Pu2O2S in P-3m1, N substitutional on S (N_{S}), 1 out of 6 | PBEsol+SOC (remark: doubtful: the moment doesn't fit the electron count, so bands are partly filled on this k-mesh) | net magnetic moment of the simulation cell (spin only) 54.64 μ_B | maximum atom-resolved spin moment 4.526 μ_B | magnitude of the largest atomic orbital magnetic moment 2.088 μ_B
W4S6TeSe in Pm | r²SCAN+D3(BJ) | crystal density 8.181 g/cc | average nearest-neighbor distance 2.444 angstrom | a-axis length 5.584 angstrom | b lattice parameter 3.228 angstrom | unit-cell edge length c 12.90 angstrom | conventional-cell β 98.27 degrees
Sn3FeCa in I4mm | SCAN+rVV10 | magnetization M 0.32 μ_B/atom
Sn3Si5C6Ge2 in P1 | SOGGA | D(E) averaged from about 0.4 eV below to about 0.4 eV above EF 0.137 states/eV per atom
MnCd4S4Se (1 0 0) surface in I-4, thickness t = 4.6 Å | HISS | electron affinity 4.39 eV
CoNi3Cu2Al6 in P4mm | HLE17 | D(E) averaged from about 0.4 eV below to about 0.4 eV above EF 0.283 states/eV per atom | spin polarisation of the electronic states near the Fermi level 1.35 % | maximum atom-resolved spin moment 0.747 μ_B
Mg5Al9 in R-3m, Zn substituting for Al (site 1 of 3), 1 in 36 | r²SCAN+SOC (remark: doubtful: it includes the strain energy of another functional's geometry) | substitution energy E_sub -0.19 eV
CoPt3Cu3 in R3m, (11-20) surface, 4.0 Å film | DFT-LDA (remark: doubtful: it includes the strain energy of another functional's geometry) | γ_surf 2.66 J m-2
CrMo (1 1 0) surface in Pm-3m, thickness t = 12.7 Å | DFT-LDA (remark: doubtful: it includes the strain energy of another functional's geometry) | γ_surf 3.41 J m-2
InSc2Y3N6 in Cmmm | vdW-DF-cx | conduction-band effective mass 0.25 m_e
Y2SSeH2 (11-20) surface in P-3m1, thickness t = 5.6 Å | HSE | γ_surf 1.12 J m-2
La4Ba (1 0 1) surface in I4/mmm, thickness t = 11.0 Å | HSEsol (remark: doubtful: it includes the strain energy of another functional's geometry) | γ_surf 0.73 J m-2
CeSeH in P63/mmc, As substitutional on Se (As_{Se}), 1 out of 8 | PBEsol+SOC | net magnetic moment of the simulation cell (spin only) 6.481 μ_B | maximum atom-resolved spin moment 0.786 μ_B | magnitude of the largest atomic orbital magnetic moment 0.774 μ_B
Zn4Hg2S5Se in P3m1, neutral S antisite on the Hg site (S_{Hg}) (site 1 of 2), 36-atom cell, μi = μi(pure element) | DFT-LDA (remark: doubtful: it includes the strain energy of another functional's geometry) | energy of formation 1.74 eV
TiAl3-type InPd3 in I4/mmm, Re substitutional on In (Re_{In}), 1 out of 8 | HISS | D(E) averaged from about 0.4 eV below to about 0.4 eV above EF 0.306 states/eV per atom
Ni2RhBa2 (11-20) surface in R-3m, thickness t = 8.5 Å | r²SCAN | D(E) averaged from about 0.2 eV below to about 0.2 eV above EF 0.994 states/eV per atom
TiSb3P in Pm | SevenNet-0 (machine-learned potential) | E_f -0.23 eV per atom
Zn3Ni12W in P4/mmm | AM05 | D(E) averaged from about 0.4 eV below to about 0.4 eV above EF 1.024 states/eV per atom | spin polarisation of the electronic states near the Fermi level -28.53 % | maximum atom-resolved spin moment 0.413 μ_B
GeO2 in Pna21, (010) surface, 10.8 Å film | HSEsol | VBM depth below vacuum 9.19 eV
Zn2HgSe3 in Cc | Stillinger-Weber (force field) | volume per atom 24.4 Å³ per atom
Al3Ga3PAs5 in P1, neutral vacant Al site (Va_{Al}) (site 1 of 3), 24-atom cell, μi = μi(pure element) | SCAN+rVV10 (remark: doubtful: it includes the strain energy of another functional's geometry) | energy of formation 4.53 eV
Al2Ru3Ti in P4/mmm | SevenNet-l3i5 (machine-learned potential) (remark: without LO-TO splitting) | maximum zone-center phonon frequency (no LO-TO splitting) 375 cm⁻¹
chalcopyrite ZnSnAs2 in I-42d, S substituting for As, 1 in 16 | r²SCAN | a-axis length 5.877 angstrom | unit-cell edge length c 11.75 angstrom | average distance from the dopant site to its 4 nearest neighbors 2.549 angstrom | volumetric strain based on volume per atom 0.264 %
YbRu2Si2 in I4/mmm, neutral Yb vacancy, 25-atom cell | revTPSS | D(E) averaged from about 0.4 eV below to about 0.4 eV above EF 0.477 states/eV per atom